First-principles data

| crystal | system | theory | remark | result |
|---|---|---|---|---|
| gas-phase insertion MoHCp(CO)3 + SiF2 → Mo(SiHF2)Cp(CO)3 | - | PBE0-D3(BJ)//ωB97X-D3(BJ) | the same calculation in ωB97M-V missed its lab check on activation energies; part of the path wasn't followed, so the barrier may be higher | activation enthalpy ΔH‡ at 298 K relative to separated reactants (singlet pathway) 78.6 kJ/mol |
| Ge | substitutional copper, at the measured lattice, charge -2, spin 1/2, about Cs symmetry, nucleus: Cu with 4 Ge at 2.30 to 2.35 Å, part of the defect, 2.35 Å from the atom with the most spin | PBEsol on HSE06 geometries | not checked against measurements; probably depends on the cell's size; sensitive to the k-mesh | e²Qq/h for ⁶³Cu -22.7 MHz |
| β-Si₃N₄ | carbon–boron complex (C_Si–B_Si), μ_tot(q = 0) = 1 μB, μ_tot(q = -1) = 0 μB, q = -1 in a metastable atomic configuration | DD-r2SCAN | the pair isn't bound at some charges; from an extrapolated curve; such barriers missed their lab check, and real ones can be far lower | classical hole-capture energy barrier from the crossing of the configuration-coordinate curves, initial charge -1 0.59 eV |
| amorphous SiO₂ on (-201) β-Ga₂O₃ | O atom (bonded to 1 H at 0.96 Å and 3 Ga at 1.98 to 2.14 Å; bonded to the added H; 1.3 Å into the β-Ga2O3 from the interface) at interstitial H (charge +1; 0.3 Å into the β-Ga2O3 from the interface) in a stack | HSE06 ΔSCF | atoms' shifts narrowly missed their lab check; one small model of the interface; a lower structure may be missing | O 1s core-level shift (CLS) relative to the mean line inside the defect-free β-Ga₂O₃ 2.17 eV |
| gaseous Se(NH2)(NHtBu) | name: amido(tert-butylamido)selenium | binary-encounter-Bethe (BEB) theory on G0W0 levels//ωB97X-D3(BJ) | not checked against measurements | electron impact energy at maximum σ_ion 70 eV |
| Al diffusion along the symmetric tilt grain boundary of hcp Ru with boundary plane (11-24) and tilt axis [1-100] | - | PBEsol | the same calculation in r2SCAN missed its lab check | E(substitutional Al) − E(most stable Al state there) 0.00 eV; energy of the Al–vacancy pair on the Ru lattice sites above the Al ground-state configuration there 1.36 eV; energy penalty for Al as an interstitial or interstitialcy relative to its most stable state there 0.52 eV |
| clean rutile-type SnO₂(110) | etch step *OH + *OH → *O + H2O(g) (H2O forming from OH and a neighbouring OH; once the site has reacted with 2 HF), computational cell spanning 1.29 nm² in the surface plane | transition-state theory on r2SCAN+rVV10 | not checked against measurements; sensitive to the slab's thickness; the initial surface may have a lower form; the products lie above the transition state | log10(k/s⁻¹) for barrier crossing at 25 °C -24.5; log10(k/s⁻¹) for barrier crossing at 250 °C -8.1; log10(k/s⁻¹) for barrier crossing at 600 °C 0.6 |
| OH-terminated 4H-SiC(0001) (one OH per surface Si atom) | band of the antisymmetric N-C stretch of CH3 bonded to N (mixed with the rock of CH3 bonded to N; 3 modes per cell) at the reacting site after the step O-H* + Hf(NMe2)4 → O-Hf(NMe2)3* + HNMe2, cell covering 1.0 square nanometres | rev-vdW-DF2 | an idealized termination; the product may have lower forms | mean harmonic wavenumber weighted by IR intensity 1137 1/cm |